Simulation summary

Within LAK on r2SCAN geometries, an In atom (neighbours O at 2.05, 2.06, 2.12, 2.19 and 2.32 Å; nearest metal Ga at 3.19 Å; 4.32 Å from the defect) at an O vacancy (charge +1; the missing O was bonded to 1 In and 2 Ga; nearest metals In at 1.8 Å, Ga at 1.8 Å, Ga at 2.8 Å, Ga at 3.2 Å and Zn at 3.6 Å) in reduced-density amorphous InGaZnO4 (ρ = 4.75 g cm⁻³) (remark: not checked against measurements; a learned potential made the glass; the isotropic part lacks core polarization; this form is never the stable one in HSE06) is found to have an isotropic ¹¹⁵In HFCC of 94.0 MHz, a principal value of A(¹¹⁵In) with the smallest magnitude of 91.0 MHz, an A_mid(¹¹⁵In) (hyperfine principal value of intermediate magnitude) of 91.0 MHz and a largest-magnitude principal value of the ¹¹⁵In hyperfine tensor of 100 MHz. Within transition-state theory on HSE06-D3(BJ)//r2SCAN+rVV10, bis(cyclopentadienyl)dimethylhafnium adsorbed on a full inhibitor layer of acetylacetone (enol) (bound by Hacac + NH2* → C5H7O2* + NH3; 3.4 per nm²), less one molecule per cell, on a-Si3N4 with 4.3 NH2/nm² and 4.3 NH/nm² (1.16 nm² slab cell, gas phase at 10 Pa) (remark: not checked against measurements; one patch of a glass that a learned potential made; the slab has a lower form; with estimated vibrations) is found to have a base-10 logarithm of the equilibrium fractional coverage of the intact adsorbate at 250 °C, without reactions of -7.1. An O atom (of a hydroxyl; neighbours Ga at 1.88 Å (which has 4 O), In at 2.15 Å (4 O); H at 0.966 Å; 0.97 Å from the defect) at interstitial H (charge -1; as a hydroxyl; nearest metals Ga at 2.4 Å, In at 2.6 Å, Zn at 2.9 Å, Ga at 3.1 Å and Ga at 3.3 Å) in amorphous In-Ga-Zn oxide (In:Ga:Zn = 1:1:2) was studied in LAK ΔSCF on r2SCAN geometries (remark: a learned potential made the glass; metals trap two of the electrons, and in HSE06 such forms are almost never as stable as charge +1; includes a lasting rearrangement of the glass; without the cell's charged background, about 0.2 eV higher per unit of positive charge), where its O 1s XPS binding energy shift vs. the mean over O atoms in the defect-free film equals 1.72 eV. Within r²SCAN, an ordered substitutional alloy with Te occupying 1/16 of the Si sites in Si in #227 (electrically neutral F-43m cell of Si15Te, shear loading along [11-2] on (111), fully relaxed apart from the imposed shear) is found to have a Cauchy shear stress τ under 1.4% shear deformation of 0.47 GPa, a Cauchy shear stress τ under 3.5% shear deformation of 1.10 GPa, a Cauchy shear stress τ under 7% shear deformation of 1.85 GPa, a Cauchy shear stress τ under 8.8% shear deformation of 2.18 GPa, a Cauchy shear stress τ under 10.5% shear deformation of 2.52 GPa and a Cauchy shear stress τ under 14% shear deformation of 3.18 GPa. Within r2SCAN+rVV10, the reaction O-H* + HfCl4 → O-HfCl3* + HCl on amorphous SiO2 with 4.1 OH per nm² (1.45 nm² cell) (remark: one patch of a glass that a learned potential made; the slab has a lower form) is found to have a bond distance of the new Hf-O bond in the final state of 1.97 Å. One impact of a neutral 50 eV Ar atom on fluorinated monoclinic HfO2(-111), with 18.3 F per nm² (incident along the normal, aimed at a point 0.1 Å from the middle of the widest gap between the top atoms, on a line that passes 1.73 Å from F 1.0 Å above the top and 1.85 Å from F 0.3 Å above the top, slab at 0 K, depths below the host's highest atom, negative above it) was studied in r2SCAN molecular dynamics (remark: one trajectory, not a mean), where its projectile d_NN (t = 0.8 fs) equals 3.41 Å, its projectile d_NN (t = 5 fs) equals 2.87 Å, its projectile d_NN (t = 9.2 fs) equals 2.39 Å, its projectile d_NN (t = 13.4 fs) equals 2.03 Å, its projectile d_NN (t = 17.8 fs) equals 1.83 Å and its projectile d_NN (t = 23.1 fs) equals 1.43 Å. Within ωB97M-V/SMD//B3LYP-D4, the intermediate in the aqueous cleavage of the Si-O bond of Si(CH2NH2)(OH)2-OSiH3 (a cluster model of a low-k film or a silane's monolayer) by F⁻ (3 further explicit waters, etchant at 1 mol/L, associative path; at this point: adduct) is found to have a WBI(Si–O_leaving) of 0.52, an intrinsic atomic orbital partial charge on the central silicon atom of 1.80 e, a partial charge on the leaving oxygen from intrinsic atomic orbital analysis of -1.02 e and a Wiberg bond order of the new Si–F bond of 0.44. Within a collision-limit estimate on ωB97M(2)//PBE0-D3(BJ), the gas-phase reaction Nb(iBu)Cl4 → NbCl4 + iBu (remark: not checked against measurements) is found to have a log10 of the upper-bound first-order rate constant (s⁻¹) in the high-pressure limit at 200 °C of 2.1, a log10 of the upper-bound first-order rate constant (s⁻¹) in the high-pressure limit at 300 °C of 5.3 and a log10 of the upper-bound first-order rate constant (s⁻¹) in the high-pressure limit at 400 °C of 7.5.